According to WC, Co at the Sc position (Co(Sc)) in ScAlO3 perovskite in Pnma (1 in every 8 substituted) (remark: doubtful: it includes the strain energy of another functional's geometry) has a substitution energy of 8.11 eV.
According to r²SCAN+SOC, In at the Zn position (In(Zn)) (site 2 of 2) in ZrPd5Zn4 in P4/mmm (1 in every 16 substituted) (remark: doubtful: it includes the strain energy of another functional's geometry) has a substitution energy of 0.36 eV.